First-principles data

PBEsol ΔSCF on HSE06 geometries run on amorphous SiO2 on amorphous InGaZnO4, Ga atom (bonded to 3 O at 1.80 to 1.83 Å and 1 F at 1.91 Å; bonded to the added F; 5.8 Å into the amorphous InGaZnO4 from the interface) at an O vacancy with added F (charge +1; 6.4 Å into the amorphous InGaZnO4 from the interface) in a stack (remark: atoms' shifts narrowly missed their lab check; one small model of the interface) finished: core-level Ga 2p binding-energy shift (relative to the same atom without the defect) = 0.81 eV, initial-state part of the Ga 2p shift (relative to the same atom without the defect) = 0.70 eV, final-state (screening) part of the Ga 2p shift (relative to the same atom without the defect) = 0.11 eV